DFT results

crystal, space group, theory, electron effective mass [m_e]
Ba7Sb4O, C2/m, r2SCAN, 0.96
Sr4TeS3, Pm-3m, GLLB-SC, 0.42